{"compound": "Lu-substituted wurtzite GaN (33.3% cation-site substitution)", "system": "fully relaxed, single Ga32Lu16N48 SQS", "method": "r2SCAN+rVV10", "mean Z*⊥(Ga), perpendicular to c [e]": 2.72, "average Born effective charge of Ga, ∥ c [e]": 2.80, "mean Z*⊥(Lu), perpendicular to c [e]": 2.84, "average Born effective charge of Lu, ∥ c [e]": 3.18, "mean Z*⊥(N), perpendicular to c [e]": -2.76, "average Born effective charge of N, ∥ c [e]": -2.93}
{"compound": "zinc- and titanium-codoped wurtzite GaN, with 8.33% and 8.33% of cation sites occupied, respectively", "system": "(0001)-oriented film at +2% biaxial strain, single Ga40Zn4Ti4N48 special quasirandom structure", "method": "r2SCAN+rVV10", "mean Z*⊥(Ga), perpendicular to c [e]": 2.71, "average Born effective charge of Ga, ∥ c [e]": 2.84, "mean Z*⊥(Zn), perpendicular to c [e]": 1.95, "average Born effective charge of Zn, ∥ c [e]": 2.17, "mean Z*⊥(Ti), perpendicular to c [e]": 3.44, "average Born effective charge of Ti, ∥ c [e]": 4.16}
{"compound": "wurtzite GaN with Ca on 8.33% of the cation sites and Zr on 8.33% of the cation sites", "system": "stress-free, one quasi-random Ga40Ca4Zr4N48 cell", "method": "r2SCAN+rVV10", "mean Z*⊥(Ga), perpendicular to c [e]": 2.67, "average Born effective charge of Ga, ∥ c [e]": 2.79, "mean Z*⊥(Ca), perpendicular to c [e]": 2.18, "average Born effective charge of Ca, ∥ c [e]": 2.40, "mean Z*⊥(Zr), perpendicular to c [e]": 3.86, "average Born effective charge of Zr, ∥ c [e]": 4.36}
{"compound": "Sc-substituted wurtzite GaN (8.33% cation-site substitution)", "system": "(0001)-oriented film at -2% biaxial strain, single Ga44Sc4N48 special quasirandom structure", "method": "r2SCAN+rVV10", "mean Z*⊥(Ga), perpendicular to c [e]": 2.62, "average Born effective charge of Ga, ∥ c [e]": 2.77, "mean Z*⊥(Sc), perpendicular to c [e]": 3.03, "average Born effective charge of Sc, ∥ c [e]": 3.16, "mean Z*⊥(N), perpendicular to c [e]": -2.66, "average Born effective charge of N, ∥ c [e]": -2.80}
{"compound": "wurtzite GaN with Mg on 4.17% of the cation sites and O on 4.17% of the anion sites", "system": "stress-free, one quasi-random Ga46Mg2N46O2 cell", "method": "r2SCAN+rVV10", "mean Z*⊥(Ga), perpendicular to c [e]": 2.63, "average Born effective charge of Ga, ∥ c [e]": 2.76, "mean Z*⊥(Mg), perpendicular to c [e]": 1.91, "average Born effective charge of Mg, ∥ c [e]": 2.08, "mean Z*⊥(N), perpendicular to c [e]": -2.61, "average Born effective charge of N, ∥ c [e]": -2.73}
{"compound": "magnesium- and silicon-codoped wurtzite GaN, with 16.7% and 16.7% of cation sites occupied, respectively", "system": "(0001)-oriented film at +2% biaxial strain, single Ga32Mg8Si8N48 special quasirandom structure", "method": "r2SCAN+rVV10", "mean Z*⊥(Ga), perpendicular to c [e]": 2.66, "average Born effective charge of Ga, ∥ c [e]": 2.77, "mean Z*⊥(Mg), perpendicular to c [e]": 1.88, "average Born effective charge of Mg, ∥ c [e]": 2.02, "mean Z*⊥(Si), perpendicular to c [e]": 3.16, "average Born effective charge of Si, ∥ c [e]": 3.21}
{"compound": "Ga-substituted wurtzite Al0.75Sc0.25N (50% cation-site substitution)", "system": "fully relaxed, single Ga24Sc12Al12N48 SQS", "method": "r2SCAN+rVV10", "mean Z*⊥(Ga), perpendicular to c [e]": 2.67, "average Born effective charge of Ga, ∥ c [e]": 2.78, "mean Z*⊥(Al), perpendicular to c [e]": 2.63, "average Born effective charge of Al, ∥ c [e]": 2.73, "mean Z*⊥(Sc), perpendicular to c [e]": 3.02, "average Born effective charge of Sc, ∥ c [e]": 3.28}
{"compound": "P42/nmc-phase ZrO2 whose cation sites are 12.5% Ga and whose O sites are 3.12% vacant, the vacancies compensating the dopant", "system": "in-plane lattice fixed to the polar phase's (001) plane at 0% biaxial strain, most stable orientation of this phase, one Zr28Ga4O62 special quasirandom structure", "method": "r2SCAN+rVV10", "remark": "the tetragonal cell is distorted, and is tetragonal only on average", "mean Z* of Ga [e]": 3.32, "mean Z* of Zr [e]": 5.32, "mean Z* of O [e]": -2.62}
{"compound": "wurtzite-structure GaN", "system": "film orientation (0001), biaxial strain ε = 0%", "method": "r2SCAN+rVV10", "mean Z*⊥(Ga), perpendicular to c [e]": 2.63, "average Born effective charge of Ga, ∥ c [e]": 2.77, "mean Z*⊥(N), perpendicular to c [e]": -2.63, "average Born effective charge of N, ∥ c [e]": -2.77}
{"compound": "La-substituted wurtzite GaN (8.33% cation-site substitution)", "system": "(0001)-oriented film at -1% biaxial strain, single Ga44La4N48 special quasirandom structure", "method": "r2SCAN+rVV10", "mean Z*⊥(Ga), perpendicular to c [e]": 2.65, "average Born effective charge of Ga, ∥ c [e]": 2.79, "mean Z*⊥(La), perpendicular to c [e]": 3.91, "average Born effective charge of La, ∥ c [e]": 4.05, "mean Z*⊥(N), perpendicular to c [e]": -2.76, "average Born effective charge of N, ∥ c [e]": -2.90}
{"compound": "P42/nmc tetragonal ZrO2 containing 6.25% gallium and 6.25% vanadium on the metal sites", "system": "fully relaxed, single Zr28Ga2V2O64 SQS", "method": "r2SCAN+rVV10", "remark": "the tetragonal cell is distorted, and is tetragonal only on average", "mean Z* of Ga [e]": 3.38, "mean Z* of Zr [e]": 5.43, "mean Z* of V [e]": 4.75, "mean Z* of O [e]": -2.63}
{"compound": "magnesium- and niobium-codoped wurtzite GaN, with 16.7% and 8.33% of cation sites occupied, respectively", "system": "fully relaxed, single Ga36Mg8Nb4N48 SQS", "method": "r2SCAN+rVV10", "mean Z*⊥(Ga), perpendicular to c [e]": 2.70, "average Born effective charge of Ga, ∥ c [e]": 2.80, "mean Z*⊥(Mg), perpendicular to c [e]": 1.86, "average Born effective charge of Mg, ∥ c [e]": 2.08, "mean Z*⊥(Nb), perpendicular to c [e]": 3.92, "average Born effective charge of Nb, ∥ c [e]": 4.32}
{"compound": "Ga- and Nb-codoped o-ZrO2 (Pca2₁), Ga at 6.25% and Nb at 6.25% of the cation sublattice", "system": "fully relaxed, single Zr28Ga2Nb2O64 SQS", "method": "r2SCAN+rVV10", "mean Z* of Ga [e]": 3.64, "mean Z* of Zr [e]": 5.38, "mean Z* of Nb [e]": 6.23, "mean Z* of O [e]": -2.66}
{"compound": "beryllium- and tin-codoped wurtzite GaN, with 16.7% and 16.7% of cation sites occupied, respectively", "system": "fully relaxed, single Ga32Be8Sn8N48 SQS", "method": "r2SCAN+rVV10", "mean Z*⊥(Ga), perpendicular to c [e]": 2.64, "average Born effective charge of Ga, ∥ c [e]": 2.76, "mean Z*⊥(Be), perpendicular to c [e]": 1.86, "average Born effective charge of Be, ∥ c [e]": 1.95, "mean Z*⊥(Sn), perpendicular to c [e]": 3.25, "average Born effective charge of Sn, ∥ c [e]": 3.60}
{"compound": "P42/nmc-phase Hf0.75Zr0.25O2 whose cation sites are 6.25% Ga and whose O sites are 1.56% vacant, the vacancies compensating the dopant", "system": "fully relaxed, single Hf23Zr7Ga2O63 SQS", "method": "r2SCAN+rVV10", "remark": "the tetragonal cell is distorted, and is tetragonal only on average; the cell is held, and may deform if free", "mean Z* of Ga [e]": 3.17, "mean Z* of Hf [e]": 5.23, "mean Z* of Zr [e]": 5.34, "mean Z* of O [e]": -2.60}
{"compound": "wurtzite GaN with Zn on 16.7% of the cation sites and Si on 16.7% of the cation sites", "system": "stress-free, one quasi-random Ga32Zn8Si8N48 cell", "method": "r2SCAN+rVV10", "mean Z*⊥(Ga), perpendicular to c [e]": 2.66, "average Born effective charge of Ga, ∥ c [e]": 2.79, "mean Z*⊥(Zn), perpendicular to c [e]": 1.88, "average Born effective charge of Zn, ∥ c [e]": 2.00, "mean Z*⊥(Si), perpendicular to c [e]": 3.18, "average Born effective charge of Si, ∥ c [e]": 3.27}
{"compound": "polar orthorhombic (Pca21) ZrO2 with Ga on 6.25% of the cation sites and compensating vacancies on 1.56% of the O sites", "system": "(001) film at -3% biaxial strain, one quasi-random Zr30Ga2O63 cell", "method": "r2SCAN+rVV10", "mean Z* of Ga [e]": 3.55, "mean Z* of Zr [e]": 5.35, "mean Z* of O [e]": -2.66}
{"compound": "wurtzite GaN with substitutional Zn (4.17% of cations) and substitutional O (4.17% of anions)", "system": "fully relaxed, single Ga46Zn2N46O2 SQS", "method": "r2SCAN+rVV10", "mean Z*⊥(Ga), perpendicular to c [e]": 2.64, "average Born effective charge of Ga, ∥ c [e]": 2.77, "mean Z*⊥(Zn), perpendicular to c [e]": 1.90, "average Born effective charge of Zn, ∥ c [e]": 2.08, "mean Z*⊥(N), perpendicular to c [e]": -2.61, "average Born effective charge of N, ∥ c [e]": -2.74}
{"compound": "wurtzite Ga0.75Sc0.25N with Y on 8.33% of the cation sites", "system": "stress-free, one quasi-random Ga32Sc12Y4N48 cell", "method": "r2SCAN+rVV10", "mean Z*⊥(Ga), perpendicular to c [e]": 2.71, "average Born effective charge of Ga, ∥ c [e]": 2.79, "mean Z*⊥(Y), perpendicular to c [e]": 3.21, "average Born effective charge of Y, ∥ c [e]": 3.48, "mean Z*⊥(Sc), perpendicular to c [e]": 3.04, "average Born effective charge of Sc, ∥ c [e]": 3.34}
{"compound": "P42/nmc tetragonal ZrO2 containing 12.5% gallium and 12.5% niobium on the metal sites", "system": "fully relaxed, single Zr24Ga4Nb4O64 SQS", "method": "r2SCAN+rVV10", "remark": "the tetragonal cell is distorted, and is tetragonal only on average; the cell is held, and may deform if free", "mean Z* of Ga [e]": 3.51, "mean Z* of Zr [e]": 5.41, "mean Z* of Nb [e]": 6.31, "mean Z* of O [e]": -2.64}
{"compound": "Gd-substituted wurtzite GaN (33.3% cation-site substitution)", "system": "(0001)-oriented film at +1% biaxial strain, single Ga32Gd16N48 special quasirandom structure", "method": "r2SCAN+rVV10", "mean Z*⊥(Ga), perpendicular to c [e]": 2.75, "average Born effective charge of Ga, ∥ c [e]": 2.80, "mean Z*⊥(Gd), perpendicular to c [e]": 3.19, "average Born effective charge of Gd, ∥ c [e]": 3.50, "mean Z*⊥(N), perpendicular to c [e]": -2.89, "average Born effective charge of N, ∥ c [e]": -3.03}
{"compound": "Lu-substituted wurtzite GaN (16.7% cation-site substitution)", "system": "(0001)-oriented film at +1% biaxial strain, single Ga40Lu8N48 special quasirandom structure", "method": "r2SCAN+rVV10", "mean Z*⊥(Ga), perpendicular to c [e]": 2.69, "average Born effective charge of Ga, ∥ c [e]": 2.78, "mean Z*⊥(Lu), perpendicular to c [e]": 2.82, "average Born effective charge of Lu, ∥ c [e]": 3.25, "mean Z*⊥(N), perpendicular to c [e]": -2.71, "average Born effective charge of N, ∥ c [e]": -2.86}
{"compound": "Gd-substituted wurtzite GaN (4.17% cation-site substitution)", "system": "fully relaxed, single Ga46Gd2N48 SQS", "method": "r2SCAN+rVV10", "mean Z*⊥(Ga), perpendicular to c [e]": 2.65, "average Born effective charge of Ga, ∥ c [e]": 2.77, "mean Z*⊥(Gd), perpendicular to c [e]": 3.18, "average Born effective charge of Gd, ∥ c [e]": 3.44, "mean Z*⊥(N), perpendicular to c [e]": -2.67, "average Born effective charge of N, ∥ c [e]": -2.80}
{"compound": "magnesium- and silicon-codoped wurtzite GaN, with 25% and 25% of cation sites occupied, respectively", "system": "fully relaxed, single Ga24Mg12Si12N48 SQS", "method": "r2SCAN+rVV10", "mean Z*⊥(Ga), perpendicular to c [e]": 2.63, "average Born effective charge of Ga, ∥ c [e]": 2.76, "mean Z*⊥(Mg), perpendicular to c [e]": 1.88, "average Born effective charge of Mg, ∥ c [e]": 2.00, "mean Z*⊥(Si), perpendicular to c [e]": 3.13, "average Born effective charge of Si, ∥ c [e]": 3.20}
{"compound": "wurtzite GaN with Li on 2.08% of the cation sites and Si on 4.17% of the cation sites", "system": "stress-free, one quasi-random Ga45Si2LiN48 cell", "method": "r2SCAN+rVV10", "mean Z*⊥(Ga), perpendicular to c [e]": 2.64, "average Born effective charge of Ga, ∥ c [e]": 2.77, "mean Z*⊥(Si), perpendicular to c [e]": 3.12, "average Born effective charge of Si, ∥ c [e]": 3.24, "mean Z*⊥(Li), perpendicular to c [e]": 0.93, "average Born effective charge of Li, ∥ c [e]": 1.00}
{"compound": "w-GaN with 6.25% Hf and 2.08% compensating vacancies on the cation sublattice", "system": "fully relaxed, single Ga44Hf3N48 SQS", "method": "r2SCAN+rVV10", "mean Z*⊥(Ga), perpendicular to c [e]": 2.66, "average Born effective charge of Ga, ∥ c [e]": 2.78, "mean Z*⊥(Hf), perpendicular to c [e]": 3.50, "average Born effective charge of Hf, ∥ c [e]": 4.09, "mean Z*⊥(N), perpendicular to c [e]": -2.66, "average Born effective charge of N, ∥ c [e]": -2.81}
{"compound": "tetragonal (P42/nmc) Hf0.5Zr0.5O2 with Ga on 6.25% of the cation sites and compensating vacancies on 1.56% of the O sites", "system": "clamped to the polar phase's (001) plane at +1% biaxial strain, in its own lowest orientation, one quasi-random Hf15Zr15Ga2O63 cell", "method": "r2SCAN+rVV10", "remark": "the tetragonal cell is distorted, and is tetragonal only on average; the atoms moved further after the cell was relaxed, which leaves some stress", "mean Z* of Ga [e]": 3.38, "mean Z* of Hf [e]": 5.15, "mean Z* of Zr [e]": 5.30, "mean Z* of O [e]": -2.60}
{"compound": "Sc-substituted wurtzite GaN (50% cation-site substitution)", "system": "fully relaxed, single Ga24Sc24N48 SQS", "method": "r2SCAN+rVV10", "mean Z*⊥(Ga), perpendicular to c [e]": 2.77, "average Born effective charge of Ga, ∥ c [e]": 2.86, "mean Z*⊥(Sc), perpendicular to c [e]": 3.06, "average Born effective charge of Sc, ∥ c [e]": 3.33, "mean Z*⊥(N), perpendicular to c [e]": -2.91, "average Born effective charge of N, ∥ c [e]": -3.09}
{"compound": "wurtzite GaN with Lu on 16.7% of the cation sites", "system": "stress-free, one quasi-random Ga40Lu8N48 cell", "method": "r2SCAN+rVV10", "mean Z*⊥(Ga), perpendicular to c [e]": 2.67, "average Born effective charge of Ga, ∥ c [e]": 2.78, "mean Z*⊥(Lu), perpendicular to c [e]": 2.84, "average Born effective charge of Lu, ∥ c [e]": 3.19, "mean Z*⊥(N), perpendicular to c [e]": -2.70, "average Born effective charge of N, ∥ c [e]": -2.85}
{"compound": "strontium- and silicon-codoped wurtzite GaN, with 8.33% and 8.33% of cation sites occupied, respectively", "system": "fully relaxed, single Ga40Sr4Si4N48 SQS", "method": "r2SCAN+rVV10", "mean Z*⊥(Ga), perpendicular to c [e]": 2.66, "average Born effective charge of Ga, ∥ c [e]": 2.80, "mean Z*⊥(Sr), perpendicular to c [e]": 2.30, "average Born effective charge of Sr, ∥ c [e]": 2.40, "mean Z*⊥(Si), perpendicular to c [e]": 3.19, "average Born effective charge of Si, ∥ c [e]": 3.33}
{"compound": "P21/c monoclinic phase of Hf0.5Zr0.5O2 with Ga dopants on 12.5% of cation sites and Nb co-dopants on 12.5%", "system": "fully relaxed, single Hf12Zr12Ga4Nb4O64 SQS", "method": "r2SCAN+rVV10", "mean Z* of Ga [e]": 3.62, "mean Z* of Hf [e]": 5.24, "mean Z* of Zr [e]": 5.29, "mean Z* of Nb [e]": 6.15, "mean Z* of O [e]": -2.58}
{"compound": "calcium- and niobium-codoped wurtzite GaN, with 4.17% and 2.08% of cation sites occupied, respectively", "system": "fully relaxed, single Ga45Ca2NbN48 SQS", "method": "r2SCAN+rVV10", "mean Z*⊥(Ga), perpendicular to c [e]": 2.66, "average Born effective charge of Ga, ∥ c [e]": 2.79, "mean Z*⊥(Ca), perpendicular to c [e]": 2.16, "average Born effective charge of Ca, ∥ c [e]": 2.29, "mean Z*⊥(Nb), perpendicular to c [e]": 3.88, "average Born effective charge of Nb, ∥ c [e]": 4.56}